According to PBE+rVV10L, CaMgNCl (space group I-4m2) (remark: doubtful) has a hole mass (harmonic mean over directions) of 2.791 m_e.

According to DFT (PBEsol), Sn3GeO8 (space group C2/m) has a hole mass (harmonic mean over directions) of 1.419 m_e.

At the r2SCAN meta-GGA level, LiPTeO6 (space group Imma) (remark: doubtful) shows a hole mass (harmonic mean over directions) of 2.107 m_e.

According to DFT-LDA, SnO2 (space group P42/nmc) has a hole mass (harmonic mean over directions) of 0.992 m_e.

According to r²SCAN+rVV10, SnHfO4 (space group P-421m) has a hole mass (harmonic mean over directions) of 1.689 m_e.

According to DFT-LDA, La2YCu3O6 (space group C2/m) (remark: doubtful) has a hole mass (harmonic mean over directions) of 1.865 m_e.

According to DFT (PBE), calcite-type ScBO3 (space group R-3c) (-1% biaxial strain in the (11-20) plane) (remark: doubtful) has a hole mass (harmonic mean over directions) of 1.587 m_e.

At the r2SCAN meta-GGA level, Pb2HfZrO6 (space group P4/mmm) (remark: doubtful) shows a hole mass (harmonic mean over directions) of 1.640 m_e.

According to LDA+U, Sr2TiSnO6 (space group Amm2) has a hole mass (harmonic mean over directions) of 1.158 m_e.

According to DFT (PBE), InNbO4 (space group Cmmm) (on the lattice of BiNbO4) has a hole mass (harmonic mean over directions) of 2.384 m_e.

According to DFT (PBEsol), Rb2KInF6 (space group Fm-3m) (+3.6% biaxial strain in the (001) plane) has a hole mass (harmonic mean over directions) of 2.255 m_e, an energy relative to the unstrained cell of 10.26 meV/atom and a mean in-plane stress, positive in tension of 2.501 GPa.

According to vdW-DF2, CdZn2SeTe2 (space group Cm) (-1.2% biaxial strain in the (010) plane) has a hole mass (harmonic mean over directions) of 0.169 m_e.

According to r²SCAN+D3(BJ), AlBN2 (space group Pmm2) (at 3 GPa) (remark: doubtful) has a hole mass (harmonic mean over directions) of 1.101 m_e.

At the DFT (PBEsol) level, double perovskite LiSr2ReO6 (space group Fm-3m) (+2% uniaxial strain along [111]) (remark: doubtful) shows a hole mass (harmonic mean over directions) of 1.554 m_e.

At the DFT (PBE) level, Sr2ZrTiO6 (space group Fm-3m) (remark: doubtful) shows a hole mass (harmonic mean over directions) of 1.243 m_e.

According to GFN1-xTB (tight binding), GeSi4C5 (space group P3m1) has a hole mass (harmonic mean over directions) of 0.878 m_e, a shear modulus (Hill average) of 130.7 GPa, a Young's modulus (Hill average) of 320.9 GPa, an elastic constant C11 of 388.7 GPa and an elastic constant C12 of 117.2 GPa.

At the DFT (PBE) level, Rb4ZrSe4 (space group P-43m) (-2% biaxial strain in the (110) plane) (remark: doubtful) shows a hole mass (harmonic mean over directions) of 4.745 m_e.

At the DFT (PBEsol) level, wurtzite-derived MgGeN2 (-2.25% biaxial strain in the (001) plane) shows a hole mass (harmonic mean over directions) of 0.625 m_e.

At the vdW-DF-C09 level, Al2O3 (space group P3121) (remark: doubtful) shows a hole mass (harmonic mean over directions) of 3.464 m_e.

At the GLLB-SC level, BeBrCl (space group Ima2) (+1% uniaxial strain along [001]) (remark: doubtful) shows a hole mass (harmonic mean over directions) of 1.833 m_e.

According to r2SCAN meta-GGA, Y2NBr3 (space group Ibam) (at 1.5 GPa) has a hole mass (harmonic mean over directions) of 0.664 m_e.

At the r2SCAN meta-GGA level, Ba3Pb2O7 (space group Fmmm) (on the lattice of Ba3Ti2O7) shows a hole mass (harmonic mean over directions) of 0.552 m_e.

At the mBJ level, LaLuAl2O6 (space group I-42m) (+1% biaxial strain in the (001) plane) (remark: doubtful) shows a hole mass (harmonic mean over directions) of 1.481 m_e.

According to DFT-LDA, Cs2Cd2Cl3Br3 (space group P-6m2) (remark: doubtful) has a hole mass (harmonic mean over directions) of 0.980 m_e.

At the DFT-LDA level, InB2AlN4 (space group P-4m2) (remark: doubtful) shows a hole mass (harmonic mean over directions) of 0.689 m_e.

At the DFT-LDA level, CrSi2 (space group P6422) (-1.2% uniaxial strain along [0001]) shows a hole mass (harmonic mean over directions) of 1.013 m_e, an energy relative to the unstrained cell of 2.119 meV/atom and a uniaxial stress, positive in tension of -4.946 GPa. In experiments on unstrained CrSi2 (C40, P6222), the hole mass is 5 m_e (density-of-states, approximate).

According to DFT (PBE), Sn2GeSiO8 (space group C2) (-1.5% biaxial strain in the (001) plane) (remark: doubtful) has a hole mass (harmonic mean over directions) of 4.088 m_e.

At the DFT (PBE) level, Sr2PbHf3O9 (space group P4/mmm) (+3.6% shear strain between [100] and [001]) (remark: doubtful) shows a hole mass (harmonic mean over directions) of 1.587 m_e.

According to r2SCAN meta-GGA, Cd3MnSe4 (space group Pmm2) has a hole mass (harmonic mean over directions) of 0.350 m_e and a largest spin moment on one atom of 4.301 μB.

According to DFT (PBE), HfTiO4 (space group Pmn21) (at 20 GPa) has a hole mass (harmonic mean over directions) of 3.526 m_e.

According to DFT (PBEsol), Si2GeO6 (space group C222) (+2.25% biaxial strain in the (001) plane) (remark: doubtful) has a hole mass (harmonic mean over directions) of 2.829 m_e and an energy relative to the unstrained cell of 5.017 meV/atom.

According to r2SCAN meta-GGA, KYHf2O6 (space group P4/mmm) has a hole mass (harmonic mean over directions) of 1.574 m_e.